Calculated properties

| crystal | case | functional | remark | net Co growth per cycle at 200 °C [atoms/nm²] | net Si growth per cycle at 200 °C [atoms/nm²] |
|---|---|---|---|---|---|
| thermal ALD of CoSi2 on Co/Si-terminated CoSi2(110) from Co(tmeda)Cl2, then Si3H8 | doses: 10 Pa for 2 s then 100 Pa for 10 s, with 5 s purges, tmeda: tetramethylethylenediamine | a mean-field microkinetic model on rev-vdW-DF2 (worse than guessing on published processes) | this model missed its lab check; growth from the precursor alone may be false; the model has no sink for the precursor's carbon, so any that stays limits growth; some by-products' volatility is assumed; saturation is unsure, as dense layers rebuild the surface; self-limited growth, with solid C favoured | 5.6 | 11 |